Computed values

Task: estimate the r²SCAN result for an O atom (bonded to 1 In, 1 Ga and 1 Zn; 2.83 Å from the defect) at interstitial H (charge -1; as a hydroxyl; nearest metals Zn at 2.6 Å, In at 2.7 Å, In at 2.7 Å, Ga at 3.0 Å and Ga at 3.3 Å) in a-InGaZnO4 (low density, 5.24 g/cc) (remark: not checked against measurements; a learned potential made the glass; metals trap two of the electrons, and in HSE06 such forms are almost never as stable as charge +1; includes a lasting rearrangement of the glass; without the cell's charged background, about 0.2 eV higher per unit of positive charge; with the core hole its sign may differ).
Answer: initial-state O 1s core-level shift (CLS) from the mean O binding energy in the defect-free film 0.47 eV and initial-state chemical shift of the O 1s XPS binding energy from the same atom's defect-free value 0.17 eV